compound; case; theory; remark; result
Ga2O3 with an amorphous structure; "O atom (bonded to 3 Ga; 2.45 Å from the defect) at an O vacancy holding one H (charge -1; as H on metal; the missing O was bonded to 3 Ga; nearest metals Ga at 1.7 Å, Ga at 1.9 Å, Ga at 2.3 Å, Ga at 3.4 Å and Ga at 3.6 Å)"; r²SCAN; "not checked against measurements; a learned potential made the glass; metals trap two of the electrons, and in HSE06 such forms are almost never as stable as charge +1; without the cell's charged background, about 0.2 eV higher per unit of positive charge; with the core hole its sign may differ"; "initial-state O 1s binding energy relative to the average for oxygen in the defect-free film 0.32 eV; initial-state contribution to the O 1s binding energy shift, referenced to the same atom with no defect present -0.58 eV"
gaseous Ta(NEt2)3⁻; doublet, anion of: tris(diethylamido)tantalum; ωB97X-D3(BJ); "more diffuse functions might bind the anion more; the ion is at best metastable"; ZPE correction 11.262 eV
adsorbate-free Rh(111) surface; ordered monolayer of the thiol C12H26S (R-SH → RS* + ½ H2, R = dodecyl), 4.6 × 10¹⁴ molecules/cm², 2 per cell; r²SCAN+rVV10 on rev-vdW-DF2 geometries; not checked against measurements; "ΔE_rxn per molecule (vs uncoated surface + gas, negative if favourable) -3.12 eV; work function of the unfunctionalized surface 5.25 eV"
Ru(CO)5(ads) on RuAl(100) with Al termination; -; r²SCAN+rVV10//rev-vdW-DF2; the same calculation in rev-vdW-DF2 missed its lab check; "E_ads (negative if bound) -2.30 eV; formation energy relative to Ru(s), CH4(g), H2O(g) and H2(g) 9.42 eV"
atomic H adsorbed on α-cristobalite SiO2(101) with 4.9 Cl per nm²; adsorbate surface density 0.61 × 10¹⁸ m⁻²; ωB97M-V//r²SCAN+rVV10; not checked against measurements; "adsorption energy E_ads (negative = exothermic) 0.03 eV; adsorption energy relative to ½ H2 2.38 eV"
gas-phase dissociative ionization e⁻ + GaMeBr2 → GaBr2⁺ + CH3 + 2 e⁻; -; ωB97M-V//ωB97X-D3(BJ); not checked against measurements; minimum energy thermochemically required for the reaction at 0 K 10.93 eV
free-standing θ-Al2O3(-201) slab (C2/m) with 10 cation layers; clean slab, indexed to a 11.8 × 2.9 × 5.6 Å bulk cell; one-shot HSE06 on r²SCAN+rVV10 orbitals and geometries; not checked against measurements; "surface energy (mean of both faces) 1.3 J m-2; energy relative to the bulk α (corundum, R-3c) phase 207.0 meV per cation; energy of the crystal that it was cut from relative to the bulk α (corundum, R-3c) phase 45.1 meV per cation"
bare Co(0001); "C atom (in C6H6N; bonded to H and 2 C, and to Co of the surface; one of 2 alike) of the adsorbed product of the step aniline → NHPh* + H* (aniline dissociates at a bond to H), coverage 1.19 per nm²"; RPBE ΔSCF on r²SCAN+rVV10 geometries; "not checked against measurements; the product may have lower forms"; EB(C 1s) + φ(adsorbate-free surface) − EB(C 1s of aniline gas, site bonded to H and 2 C with heavy atoms at 1.39 and 1.40 Å) -0.66 eV